DFT results

Compound, System, Theory, Remark, Quadrupole coupling C_Q of ¹¹⁵In [MHz], Field-gradient asymmetry η
amorphous phase of In-Ga-Zn-O with 4:2:3 cation stoichiometry, "In atom (with a share of the trapped electrons; neighbours O at 2.10, 2.15, 2.17 and 2.29 Å; nearest metal Zn at 3.18 Å; 3.62 Å from the defect) at interstitial H (charge -1; as a hydroxyl; nearest metals Zn at 2.3 Å, Zn at 2.5 Å, Zn at 2.7 Å, In at 2.7 Å and In at 2.8 Å)", r²SCAN, "such values missed their lab check, which had only other elements; a learned potential made the glass; it may ionize in a larger cell; metals trap two of the electrons, and in HSE06 such forms are almost never as stable as charge +1", 267, 0.51
amorphous phase of In-Ga-Zn-O with 5:1:6 cation stoichiometry, "In atom (bonded to 5 O; 2.61 Å from the defect) at interstitial H (charge -1; as a hydroxyl; nearest metals Zn at 2.3 Å, In at 2.6 Å, In at 2.8 Å, Zn at 2.9 Å and In at 2.9 Å)", r²SCAN, "such values missed their lab check, which had only other elements; a learned potential made the glass; it may ionize in a larger cell; metals trap two of the electrons, and in HSE06 such forms are almost never as stable as charge +1", 217, 0.76